Computed values

formula	system	functional	remark	result
amorphous HfO2 with 6.7 OH groups/nm²	surface Hf atom (bonded to 6 O, and to O of the adsorbate; 3.0 Å below the adsorbate-free surface's top heavy atom) beside intact adsorbed SiMe3(OH), coverage 0.84 per nm²	HSE06 ΔSCF on r²SCAN+rVV10 geometries	its lab check passed, but had no case like this; one small patch, and a learned potential made the glass; its calibration, in a metal, may not carry over; less sure for a transition metal in a compound	BE(Hf 4f7/2) relative to E_vac of the surface prior to adsorption (single-line experimental calibration) 20.97 eV
AlN(10-10), with one F on each top Al and one H on each top N	Hf atom (bonded to 4 N, and to 2 F of the surface) of intact adsorbed Hf(NMe2)4, coverage 1.08 per nm²	r²SCAN ΔSCF on r²SCAN+rVV10 geometries	its lab check passed, but had no case like this; its calibration, in a metal, may not carry over; less sure for a transition metal in a compound	BE(Hf 4f7/2) relative to E_vac of the surface prior to adsorption (single-line experimental calibration) 21.58 eV
hydroxylated monoclinic ZrO2 (001) facet with 7.5 μ-OH groups per nm²	Hf atom (in C6H16HfN2; bonded to 2 N, and to 3 O of the surface) of the adsorbed product of the step O-H* + O-Hf(NEtMe)3* → (O)2Hf(NEtMe)2* + HNEtMe (earlier: Hf(NEtMe)4 binds at O-H and loses NEtMe as HNEtMe), coverage 0.93 per nm²	HSE06 ΔSCF on r²SCAN+rVV10 geometries	its lab check passed, but had no case like this; its calibration, in a metal, may not carry over; the product may have lower forms; less sure for a transition metal in a compound	BE(Hf 4f7/2) relative to E_vac of the surface prior to adsorption (single-line experimental calibration) 20.68 eV
clean Pd(111) surface	Hf atom (bonded to 4 Cl, and to 3 Pd of the surface) of intact adsorbed HfCl4, coverage 0.95 per nm²	r²SCAN ΔSCF on r²SCAN+rVV10 geometries	its lab check passed, but had no case like this; its calibration, in a metal, may not carry over; less sure for a transition metal in a compound	Hf 4f7/2 BE (vs. E_F, one-point calibration to experiment) 15.74 eV